| Formula | Space group | Functional | Result |
|---|---|---|---|
| CaZn2Al2 | I4/mmm | DFT-r2SCAN | solar-weighted absorptance of a planar surface 37 %; negative of the ratio of the real to the imaginary part of the permittivity at 555 nm 0.00; R(555 nm) 56 %; light transmittance τv of a layer of thickness 10 nm under daylight illumination 18 %; reflectivity difference ΔR between polarisations at λ = 555 nm 6 points; intermediate-to-maximum principal plasma frequency ratio 1 |
| BiAlTeO6 | P-31c | DFT-HSE06 | ΔEf -1.68 eV/atom |
| Na2PtSe2 | Cmc2_1 | DFT-HSE06 | calculated electronic band gap 1.83 eV |
| SrPbSiS4 | Pnma | DFT-r2SCAN | total magnetic moment per atom 0.00 μ_B/atom |